{"formula": "NbPS", "sg": "Immm, no. 71", "case": "(001) facet, d_slab = 6.0 Å", "xc": "r2SCAN meta-GGA", "DOS within ~0.2 eV of EF [states/eV per atom]": 0.403}
{"formula": "In2GaAs3", "sg": "I-4m2", "case": "(100) surface, 6.3 Å film", "xc": "PW91", "conduction band minimum below the vacuum level [eV]": 4.63}
{"formula": "Mg2SnO4", "sg": "Pbam", "case": "(100) surface, 7.8 Å film", "xc": "HSE06@PBE", "conduction band minimum below the vacuum level [eV]": 4.49}
{"formula": "GaAlN2", "case": "thin film exposing the (11-20) face, around 8 angstroms thick, outermost gallium swapped out for indium", "xc": "HSE06@PBE", "calculated smallest valence-to-conduction band gap at the same k-point [eV]": 2.424}
{"formula": "Zr2Sn2S5Se3", "case": "isolated sheet", "xc": "HSE06 hybrid DFT", "calculated energy band gap [eV]": 0.45}
{"formula": "Al4Sb3P", "sg": "P-43m, no. 215", "case": "neutral Al self-interstitial (Al_i), 32-atom cell, chemical potentials of the pure elements", "xc": "DFT (PBEsol)", "formation energy [eV]": 1.40}
{"formula": "GdCo3Ni2", "sg": "Cmmm, no. 65", "xc": "WC", "remark": "not the ground state", "DOS within ~0.4 eV of EF [states/eV per atom]": 1.367, "electron spin polarization in an energy window around EF [%]": -57.30, "largest local spin magnetic moment μ_spin [μ_B]": 6.821}
{"formula": "InGaSSe", "sg": "R3m, no. 160", "xc": "DFT-LDA", "CBM effective mass [m_0]": 0.10}
{"formula": "Co2FeAl", "sg": "Fm-3m, no. 225", "case": "Mn-on-Fe substitution (MnFe), 1 out of 8", "xc": "DFT (PBEsol)", "DOS within ~0.4 eV of EF [states/eV per atom]": 0.443, "total spin magnetic moment of the cell [μ_B]": 38.79, "largest local spin magnetic moment μ_spin [μ_B]": 2.861}
{"formula": "SrMgScCd", "case": "thin film exposing the (110) face, around 8 angstroms thick, outermost strontium swapped out for barium", "xc": "DFT (PBEsol)", "WF [eV]": 2.88}
{"formula": "Si", "sg": "I41/amd, no. 141", "case": "neutral interstitial F atom (F_i), 32-atom simulation cell, -0.8% equibiaxial strain parallel to (001)", "xc": "RPBE", "calculated largest energy gap near the Fermi level [eV]": 0.454, "calculated ε(lowest unoccupied) − ε(highest occupied) [eV]": 0.000, "experimental value": "undoped Si (diamond structure, Fd-3m): band gap 1.1 eV (0 K)"}
{"formula": "Si8Ge7Sn", "sg": "Cm", "case": "neutral Si vacancy (site 2 of 8), 48-atom cell, from the pure elements", "xc": "DFT (PBE)", "formation energy [eV]": 0.49}
{"formula": "HgZn4Se4Te", "sg": "Imm2", "case": "(100) surface, 8.4 Å film", "xc": "DFT (PBE)", "average distance from each atom to its closest neighbor [Å]": 2.484, "vertical distance between the film's topmost and bottommost nuclei [Å]": 6.967, "smallest interatomic separation [Å]": 2.427}
{"formula": "rock salt PbTe", "sg": "Fm-3m, no. 225", "case": "(001) facet, d_slab = 16.1 Å", "xc": "HSE06 hybrid DFT", "calculated energy band gap [eV]": 1.19, "experimental value": "bulk PbTe (cubic, Fm-3m): band gap 0.29 eV (300 K)"}
{"formula": "TiSiCO6", "sg": "P2, no. 3", "xc": "LAK", "remark": "doubtful: it includes the strain energy of another functional's geometry", "formation energy from the elements [eV/atom]": -2.38}
{"formula": "1T-SnSSe", "case": "isolated sheet, 1-layer", "xc": "vdW-DF2", "remark": "doubtful: it includes the strain energy of another functional's geometry", "formation energy from the elements [eV/atom]": -0.18}